crystal	case	method	remark	result
elemental silicon (Si)	Si self-interstitial complexed with a substitutional Au dopant, net magnetization 1 μB (q = 0), 0 μB (q = -1), metastable geometry for q = -1	r²SCAN	it has rearranged away from the named sites; one charge is never the lowest (negative U); one charge would lose its carrier to a band; such energies were too low in their lab check	vertical emission energy for recombination of a valence band hole with the defect in charge state -1 0.77 eV
amorphous indium gallium zinc oxide with an atomic ratio of In:Ga:Zn = 1:4:1	O atom (neighbours Ga at 1.85 Å (which has 4 O), Ga at 1.91 Å (5 O), Ga at 2.05 Å (5 O); 2.34 Å from the defect) at an O vacancy (charge +2; the missing O was bonded to 1 In and 2 Ga; nearest metals Ga at 2.1 Å, Ga at 2.3 Å, Ga at 2.5 Å, In at 2.9 Å and Ga at 2.9 Å)	r2SCAN with a full core hole	such values missed their lab check; a learned potential made the glass	O K-edge XANES onset shift (same atom, with defect minus without) -0.58 eV; O K-edge XAS centroid shift vs. the same atom in the defect-free structure -0.29 eV
single oxygen vacancy flanked by 2 N that substitute for 2 O, near the interface of amorphous La2O3 on amorphous SiO2	1.8 Å into the a-La2O3 from interface 1	HSE	one site in one model; involves a charge at which two N have bonded as N2 or its anion; the defect moves or rebonds away from this site; includes a wider rearrangement of the stack; an unsure charge correction; this method missed its lab check	ε(+6/+5) − E_VBM, a-La2O3 2.19 eV; ε(+2/0) − E_VBM, a-La2O3 3.47 eV
Si on the Hf sublattice paired with a missing O atom at the 180° ferroelectric domain wall on (010) in polar orthorhombic (Pca2₁) HfO2	tetragonal distortion in phase across the boundary, polar layers not offset, net charge 0, pair at nonpolar parent coordinates (0, 0, 0) and (0.25, -0.25, 0.25), O site of coordination number 3, 53 Å² of boundary per pair	r2SCAN+rVV10	not checked against measurements; the defect partly reverses its neighbours; the wall slides freely from some places	defect–wall interaction energy, with attraction counted as positive 0.868 eV
an S vacancy with added Cl near the interface of amorphous Al2O3 on monolayer MoS2	1.5 Å into the monolayer MoS2 from interface 1	HISS	one site in one model; not checked against measurements	dissociation energy for release of a free Cl atom, defect charge q = +1 in both initial and final states 4.60 eV; dissociation energy for release of a free Cl atom, defect charge q = 0 in both initial and final states 3.27 eV; E_bind (free Cl atom reference, >0 = bound), EF = E_VBM of single-layer MoS2 4.60 eV; binding energy (positive if bound) relative to a free Cl atom, Fermi level at mid-gap of monolayer MoS2 3.60 eV; atomic Cl binding energy (positive if bound), EF at the CBM of single-layer MoS2 2.31 eV
bare Ge(100), with buckled dimers (p(2×2))	C atom (bonded to H and 2 C) of intact adsorbed pyrrole, coverage 0.78 per nm²	PBEsol ΔSCF on r2SCAN+rVV10 geometries	less sure, as electrons probably drifted into a level that the hole pulls down	BE(C 1s) relative to E_vac of the surface prior to adsorption (single-line experimental calibration) 289.54 eV
Si0.5Ge0.5(100)-(2×1):H surface (initially one H per dimer atom) with HF added at a coverage of 3.3 nm⁻²	recoil ejection of SiHF from the surface, SiHF launched as a whole with 5.479 eV along the outward normal, its Si having 2 bonds to surface Ge and lying 3.13 Å below the outermost atom, 1.22 nm² surface cell, T = 0 K, single trajectory	r2SCAN molecular dynamics	-	net restoring force F acting on the recoiling SiHF at 212.54 fs 0.03 eV/Å; net restoring force F acting on the recoiling SiHF at 275.54 fs 0.02 eV/Å; net restoring force F acting on the recoiling SiHF at 340.04 fs 0.00 eV/Å
F adsorbed on clean Rh(111), coverage 16.1 nm⁻²	0.75 nm² slab cell	r2SCAN+rVV10	a rebuilt layer, which a real surface needn't reach; from a provisional projection; r2SCAN+rVV10's magnetism here may be an artefact	mean Rh–Rh back-bond ICOHP before modification (intact bonds, lifted surface Rh bonded to 4 added F) -1.31 eV; average ICOHP per intact back bond to Rh on the modified surface (raised surface Rh coordinated by 4 added F) -0.94 eV
the reaction IrCl(CO)3* → Ir(CO)3* + Cl* on Ir(111) precovered with 21.3 B per nm²	1.03 nm² cell	harmonic transition-state theory on RPBE//rev-vdW-DF2	the surface itself rearranges; the layer rearranges into a higher form than its reference, and a lower one may exist; the search may have missed a lower arrangement of the layer; no saddle, as the path falls straight to the products; may be too fast, as any rise to the separated fragments isn't counted	log10 of the reaction probability per gas-surface collision at 300 °C -0.7
amorphous indium gallium zinc oxide with an atomic ratio of In:Ga:Zn = 1:1:2	Zn atom (neighbours O at 1.89, 1.91, 1.98 and 2.38 Å; nearest metal Ga at 2.79 Å; 2.49 Å from the defect) at an O vacancy (charge +2; the missing O was bonded to 4 Zn; nearest metals Zn at 2.2 Å, Zn at 2.5 Å, Zn at 2.6 Å, Ga at 3.3 Å and Ga at 3.6 Å)	r²SCAN	such values missed their lab check; a learned potential made the glass	⁶⁷Zn NQCC (C_Q) 41.6 MHz; asymmetry ηQ of the quadrupole coupling tensor 0.40
S at the Σ11 (113)[1-10] symmetric tilt grain boundary of fcc Au	ground-state interstitial site, Γ = 1/0.71 atoms/nm²	r²SCAN	this method missed its lab check	ΔE_seg (bulk Au substitutional reference, negative = exothermic segregation) 0.28 eV
α-cristobalite SiO2(101) with 4.9 single silanols per nm²	band of the bend of OH bonded to Hf and Si (mixed with the Si-O stretch of O bonded to Hf and Si; 2 modes per cell) at the reacting site after the step O-HfBr3* + NH3 → O-HfBr2(NH2)* + HBr (earlier: HfBr4 binds at O-H and loses Br as HBr), 1.6 nm² cell	r2SCAN+rVV10	not checked against measurements; the product may have lower forms	integrated IR absorption intensity per cell, polarised along the surface normal 540 km/mol
interstitial hydrogen near the GeO2/Ge(001) heterointerface	Δz = 2.5 Å into Ge from interface 2, 1 O bonded in the +1 state, 1 Ge in the -1 state	HISS	one site in one model; a metastable level in HSE06; includes a wider rearrangement of the stack; the same calculation in HSE06 missed its lab check	Fermi energy relative to the Ge VBM at which charge states 0 and -1 are equally stable 0.38 eV
Ge vacancy with added 2 H near the interface of pseudomorphic Si0.5Ge0.5 on Si(001)	d_int = 3.5 Å (in Si0.5Ge0.5, from interface #1)	HISS	one site in one model; the same calculation in HSE06 missed its lab check	0/-1 CTL relative to the Si0.5Ge0.5 VBM 0.60 eV
amorphous Ga2O3	O atom (bonded to 3 Ga; 3.83 Å from the defect) at interstitial H (charge -1; as H on metal; nearest metals Ga at 1.6 Å, Ga at 1.8 Å, Ga at 3.3 Å, Ga at 3.3 Å and Ga at 3.4 Å)	HSE06 on r2SCAN geometries	such values missed their lab check; a learned potential made the glass; usually not the lowest form at this charge	¹⁷O C_Q 4.67 MHz
amorphous indium gallium zinc oxide with an atomic ratio of In:Ga:Zn = 1:3:6	Zn atom (with a share of the trapped electrons; neighbours O at 1.93, 2.06 and 2.09 Å; nearest metal Ga at 2.47 Å; 1.67 Å from the defect) at an O vacancy holding one H (charge -1; as H on metal; the missing O was bonded to 1 Ga and 3 Zn; nearest metals Zn at 1.7 Å, Ga at 1.8 Å, Zn at 2.1 Å, Zn at 2.1 Å and Ga at 3.4 Å)	LAK ΔSCF on r2SCAN geometries	not checked against measurements; a learned potential made the glass; it may ionize in a larger cell; metals trap two of the electrons, and in HSE06 such forms are almost never as stable as charge +1; without the cell's charged background, about 0.2 eV higher per unit of positive charge	XPS chemical shift ΔEb of the Zn 2p level relative to its mean in the defect-free film -0.28 eV